{"formula": "full-Heusler Fe2VSn", "xc": "r2SCAN", "C11 [GPa]": 221, "C12 [GPa]": 117, "C44 [GPa]": 99.0}
{"formula": "K4NaU3O12", "sg": "Im-3m", "xc": "r2SCAN", "volume [A^3/atom]": 16}
{"formula": "ScPtSi2", "sg": "Cmcm", "xc": "r2SCAN", "Bader volume averaged over Sc sites [Å³]": 11.4, "Bader volume averaged over Pt sites [Å³]": 26.0, "Bader volume averaged over Si sites [Å³]": 14.5}
{"formula": "Ce2SnO2", "sg": "I4/mmm", "xc": "r2SCAN", "L* value": 71, "CIE 1976 a* coordinate": -7, "yellowness (b*)": 28, "C* (CIELAB color)": 29}
{"formula": "Cs3PmAc2Se6", "sg": "C2/m", "xc": "r²SCAN+rVV10 shifted to the HSE06 gap", "refractive index n (λ → ∞)": 2.20, "electronic part of the relative permittivity (εel)": 4.83, "index of refraction at 589 nm": 2.32, "static electronic birefringence": 0.075, "birefringence value (Δn) at λ = 589 nm": 0.102, "Abbe value": 12}
{"formula": "NaAtO2F2", "sg": "Cmcm", "xc": "r²SCAN+SOC", "r2SCAN gap with SOC [eV]": 3.65}
{"formula": "CsTl2PbCl5", "sg": "Immm", "xc": "r²SCAN+rVV10", "calculated electronic band gap [eV]": 3.0}
{"formula": "YIrAl", "sg": "Pbcm", "xc": "r2SCAN", "reflectivity (450 nm) [%]": 47, "reflectivity (550 nm) [%]": 51, "reflectivity (633 nm) [%]": 53, "reflectivity (650 nm) [%]": 53}
{"formula": "Cr2AlC", "sg": "R3m", "xc": "r2SCAN", "main component Vzz of the EFG tensor at Al [×10²¹ V/m²]": -3.08, "aluminum electric field gradient (EFG) asymmetry parameter": 0.02, "Al quadrupolar coupling magnitude [MHz]": 10.9, "max. NQR freq. (Al) [MHz]": 3.28, "main component Vzz of the EFG tensor at C [×10²¹ V/m²]": 0.54, "carbon electric field gradient (EFG) asymmetry parameter": 0.46}
{"formula": "Zn3Al5", "sg": "P-1", "xc": "r2SCAN", "imaginary part of the interband dielectric function at 0.5 eV": 251, "imaginary part of the interband dielectric function at 0.75 eV": 151, "imaginary part of the interband dielectric function at 1 eV": 113, "imaginary part of the interband dielectric function at 1.25 eV": 85, "imaginary part of the interband dielectric function at 1.5 eV": 57, "imaginary part of the interband dielectric function at 2 eV": 26}
{"formula": "In2ZrF6", "sg": "C2/m", "xc": "r²SCAN+rVV10", "electron effective mass me* at 8° from a [m₀]": 0.99, "me* (8° from c*) [m₀]": 1.5, "electron effective mass me* along the b direction [m₀]": 4.6}
{"formula": "CrSnSbO6", "sg": "P42nm", "xc": "r²SCAN+U", "shear modulus G [GPa]": 110, "tensile modulus [GPa]": 283, "Poisson's ratio": 0.28, "density [g cm⁻³]": 6.38, "bulk modulus [GPa]": 214, "elastic anisotropy index Aᵁ": 1.5}